Computed values

reduced-density amorphous InGaZnO4 (ρ = 5.24 g cm⁻³), O atom (neighbours Ga at 1.93 Å (which has 5 O), Zn at 1.97 Å (4 O), In at 2.18 Å (5 O), In at 2.34 Å (4 O); 4.65 Å from the defect) at an O vacancy holding one H (charge 0; as H on metal; the missing O was bonded to 1 In, 1 Ga and 1 Zn; nearest metals Ga at 1.7 Å, Zn at 1.9 Å, Zn at 2.9 Å, In at 3.1 Å and In at 3.6 Å) by LAK on r²SCAN geometries (remark: not checked against measurements; a learned potential made the glass; it may ionize in a larger cell) => isotropic ¹⁷O hyperfine coupling -55.4 MHz, principal ¹⁷O hyperfine value (smallest in size) -48.5 MHz, principal ¹⁷O hyperfine value (middle in size) -48.8 MHz, principal ¹⁷O hyperfine value (largest in size) -68.9 MHz